First-principles data

Q: What does HSE give for NaLuSe2 [R-3m]?
A: The calculated band gap is 2.7 eV.